α-aluminum oxide, C on the Al site complexed with interstitial O, charge +2, spin 1/2, about C1 symmetry, nucleus: Al with 6 O at 1.82 to 2.00 Å, 1.92 Å from the atom with the most spin by HSE06 (remark: the isotropic part lacks core polarization) => isotropic ²⁷Al HFCC -18.5 MHz, b(²⁷Al) = (A_∥ − A_iso)/2 0.99 MHz
wurtzite AlN [P63mc], P on Al's site, charge -1, spin 1/2, about Cs symmetry, nucleus: Al with 4 N at 1.82 to 1.91 Å, 3.5 Å from the atom with the most spin, mean of 2 alike by HSE06 (remark: this charge is never the stable one; the isotropic part lacks core polarization) => isotropic ²⁷Al HFCC -7.06 MHz, b(²⁷Al) = (A_∥ − A_iso)/2 -0.42 MHz